First-principles data

rSCAN run on HfVSi in P4/nmm finished: density of states within about 0.4 eV of the Fermi energy = 0.447 states/eV per atom
r2SCAN meta-GGA run on HfMoN2 in P-6m2, neutral antisite Hf on the Mo sublattice (Hf_Mo), 36-site supercell finished: density of states within about 0.4 eV of the Fermi energy = 0.431 states/eV per atom
r2SCAN meta-GGA run on Ti2CN in R-3m, substitutional B on the N site (B_N), sublattice concentration 1/7 finished: density of states within about 0.4 eV of the Fermi energy = 0.271 states/eV per atom
rev-vdW-DF2 run on NbW3S3Se4Te in Cm finished: density of states within about 0.4 eV of the Fermi energy = 0.370 states/eV per atom, excess enthalpy over a mechanical mixture of Cm W4S3Se4Te and Cm Nb4S3Se4Te = 0.332 meV/atom
DFT (PBE) run on B20 RhGe in P213, neutral Ge-on-Rh antisite, 32-atom cell finished: density of states within about 0.4 eV of the Fermi energy = 0.393 states/eV per atom
LAK run on In5AlN2Sb4 in Pm finished: density of states within about 0.4 eV of the Fermi energy = 0.133 states/eV per atom
DFT (PBE) run on LaSbTe in P4/nmm, neutral Te self-interstitial (Te_i), 24-site supercell (remark: doubtful) finished: density of states within about 0.4 eV of the Fermi energy = 0.370 states/eV per atom
DFT (PBEsol) run on Hf3Zr3Al2N2 in Amm2 finished: density of states within about 0.4 eV of the Fermi energy = 0.546 states/eV per atom
DFT (PBEsol) run on Nb2CAs MAX phase, substitutional N on the C site (N_C), sublattice concentration 1/8 finished: density of states within about 0.4 eV of the Fermi energy = 0.368 states/eV per atom
DFT (PBEsol) run on zirconium(III) nitride in P6_3/mmc, neutral missing Zr atom (V_Zr), 36-site supercell finished: density of states within about 0.4 eV of the Fermi energy = 0.277 states/eV per atom
TPSS run on Hf2CSn MAX phase in P63/mmc, S substituting for C, 1 in 8 (remark: doubtful) finished: density of states within about 0.4 eV of the Fermi energy = 0.321 states/eV per atom
r2SCAN+D3(BJ)-ATM+SOC run on Nb4V2C3 in C2/m finished: density of states within about 0.4 eV of the Fermi energy = 0.503 states/eV per atom
r2SCAN meta-GGA run on In5Sn in R32, neutral missing In atom (V_In) (next to 10 In and 2 Sn), 24-atom simulation cell, +2% equibiaxial strain parallel to (0001) finished: density of states within about 0.4 eV of the Fermi energy = 0.493 states/eV per atom
r2SCAN meta-GGA run on TiNbO4 in P-42_1m (remark: doubtful) finished: density of states within about 0.4 eV of the Fermi energy = 0.408 states/eV per atom, DOS spin polarization near E_F = 70.75 %
DFT (PBE) run on molybdenum mononitride in P6_3/mmc, substitutional O on the N site (O_N), sublattice concentration 1/16 finished: density of states within about 0.4 eV of the Fermi energy = 0.441 states/eV per atom
r2SCAN meta-GGA run on ordered In0.5Al0.5As in P-3m1, substitutional Sn on the As site (Sn_As), 25% Sn doping finished: density of states within about 0.4 eV of the Fermi energy = 0.295 states/eV per atom